Calculated properties

Q: What does DFT-PBEsol give for Ca2Co2Cu (space group Immm)?
A: The mass density is 4.905 g/cm^3, the average distance from each atom to its closest neighbor is 2.577 Å, the a-axis length is 4.277 Å, the b-axis lattice constant is 4.684 Å, the unit cell dimension c is 8.841 Å and the average Co-site bond length (4 nearest neighbors) is 2.393 Å.

Q: What does evGW0@r2SCAN give for Mg3BN3 (space group P4/mmm) (+0.5% uniaxial strain along [001])?
A: The calculated electronic band gap is 1.99 eV.